First-principles data

Cs<sub>2</sub>Cd<sub>2</sub>I<sub>5</sub>Br (space group I4/mmm, No. 139) | DFT (LDA) (remark: doubtful: the cell and its end members may not have kept one structure) | formation energy referenced to the Pm-3m phases of CsCdBr<sub>3</sub> and CsCdI<sub>3</sub> 5.670 meV/atom